{"compound": "interstitial-type F defect near the boundary of non-crystalline SiO2 on non-crystalline InGaZnO4", "system": "1.7 Å inward from interface 2 in amorphous InGaZnO4, bonded to 1 Ga + 1 Zn at q = +1 and to 1 In + 1 Zn at q = -1", "method": "HSE06 hybrid DFT", "remark": "one site in one model; the glass itself may hold the carrier; includes a wider rearrangement of the stack; involves a charge at which the stack's own anions bond to each other; the defect moves or rebonds away from this site; its depth differs with its charge; this method missed its lab check", "ε(+1/-1) − E_VBM, a-InGaZnO4 [eV]": 0.94, "E_CBM(a-InGaZnO4) − ε(+1/-1) [eV]": 1.69, "ε(+1/-1) − E_VBM, a-SiO2 [eV]": 2.10, "E_CBM(a-SiO2) − ε(+1/-1) [eV]": 5.37}
{"compound": "N_O defect near the interface between amorphous Al2O3 and the amorphous InGaZnO4 beneath it", "system": "site with 2 In and 2 Zn neighbors in amorphous InGaZnO4, 1.8 Å away from interface 2", "method": "r2SCAN meta-GGA", "remark": "one site in one model; one charge is only metastable; the glass itself may hold the carrier; includes a wider rearrangement of the stack; not converged with the cell's size; an unsure charge correction; the same calculation in HSE06 missed its lab check", "ε(+4/+3) − E_VBM, a-InGaZnO4 [eV]": 1.76, "ε(+3/+2) − E_VBM, a-InGaZnO4 [eV]": 2.17}